As2 Cl1 F1 Mg2 O8 Pb2 (C2) by mBJ (remark: doubtful) -> harmonic average of the effective mass of holes over crystal directions 5.115 mₑ
Bi1 Ca4 I1 Te2 (I4/mmm) by LDA -> harmonic average of the effective mass of holes over crystal directions 0.356 mₑ
ScTeI (Pmmn) by rVV10 -> harmonic average of the effective mass of holes over crystal directions 0.331 mₑ
Ag2TeCl6 (R-3) by rev-vdW-DF2 (remark: doubtful) -> harmonic average of the effective mass of holes over crystal directions 1.824 mₑ
Cu2 S2 Te1 Zr1 (C2/m) by r2SCAN (remark: doubtful: the gap is so narrow that the bands may be inverted) -> harmonic average of the effective mass of holes over crystal directions 0.587 mₑ
Cl1 Sb1 Te1 (P3m1) by MS2 -> harmonic average of the effective mass of holes over crystal directions 0.987 mₑ
Fe1 Li1 O6 Sn2 (C2/c) by PBEsol (remark: not the ground state; doubtful) -> harmonic average of the effective mass of holes over crystal directions 4.186 mₑ
B1 P1 Si2 (I-42d) by PBEsol (remark: doubtful: the gap is so narrow that the bands may be inverted) -> harmonic average of the effective mass of holes over crystal directions 0.293 mₑ
Ga1 Ge1 Sb1 Se1 (P3m1), ultrathin sheet, 1 layer thick by optB86b-vdW -> harmonic average of the effective mass of holes over crystal directions 0.122 mₑ
NbPo2H (R3m) by rVV10 -> harmonic average of the effective mass of holes over crystal directions 0.350 mₑ, G_H 23.12 GPa, isotropic Young's modulus in the Voigt–Reuss–Hill (VRH) scheme 59.01 GPa, second-order elastic constant C11 123.5 GPa, second-order elastic constant C12 41.81 GPa
Al3 Ga2 In2 N7 (Cm) by r2SCAN -> harmonic average of the effective mass of holes over crystal directions 0.862 mₑ, ΔH_mix relative to In4Al3N7 (Imm2) and Ga4Al3N7 (Imm2) 11.58 meV per atom
Pb3 Se2 Sn2 Te3 (C2/m) by rSCAN -> harmonic average of the effective mass of holes over crystal directions 0.092 mₑ
Cl1 Sc1 Se1 (Pmmn), ultrathin sheet, 3 ML by r2SCAN -> harmonic average of the effective mass of holes over crystal directions 0.369 mₑ
Cs2 Ge1 Pb1 Sb2 (Cm) by r2SCAN -> harmonic average of the effective mass of holes over crystal directions 0.256 mₑ, ΔH_mix relative to CsGeSb (P63mc) and CsPbSb (P63mc) 15.77 meV per atom
As2 S2 Se1 (P21/c), ultrathin sheet, 1 layer thick by rVV10 -> harmonic average of the effective mass of holes over crystal directions 1.259 mₑ
Se4 Sn1 Zn2 (P-42m) by SOGGA11 -> harmonic average of the effective mass of holes over crystal directions 0.613 mₑ, median of the optical transition energies 5.114 eV
S1 Se1 W1 (Pnnm), ultrathin sheet, 3 ML by mTASK -> harmonic average of the effective mass of holes over crystal directions 0.809 mₑ
Bi1 Te4 Tl5 (C2/m) by r2SCAN -> harmonic average of the effective mass of holes over crystal directions 0.268 mₑ
Al4 Ga1 In1 P2 Sb4 (Cm) by r2SCAN -> harmonic average of the effective mass of holes over crystal directions 0.197 mₑ, G_H 35.70 GPa, isotropic Young's modulus in the Voigt–Reuss–Hill (VRH) scheme 89.71 GPa, ΔH_mix relative to GaAl2PSb2 (Imm2) and InAl2PSb2 (Imm2) 1.121 meV per atom, Poisson's ratio from the Hill-averaged bulk and shear moduli 0.257, empirical-model Hv 5.391 GPa
H1 I2 Y1 (R3m) by LDA -> harmonic average of the effective mass of holes over crystal directions 1.358 mₑ
Br2 I2 Zr1 (C2/c) by rev-vdW-DF2 -> harmonic average of the effective mass of holes over crystal directions 0.674 mₑ
Ga2 In2 S1 Se2 Te1 (Pm) by LDA -> harmonic average of the effective mass of holes over crystal directions 0.149 mₑ, ΔH_mix relative to In4TeSe2S (Pm) and Ga4TeSe2S (Pm) 19.60 meV per atom
Ge1 S4 Si3 (Cm) by r²SCAN+D3(BJ) (remark: doubtful: the gap is so narrow that the bands may be inverted) -> harmonic average of the effective mass of holes over crystal directions 0.229 mₑ
Ge1 K2 Mg1 S4 (C2) by rMS-RPBEl (remark: doubtful) -> harmonic average of the effective mass of holes over crystal directions 1.973 mₑ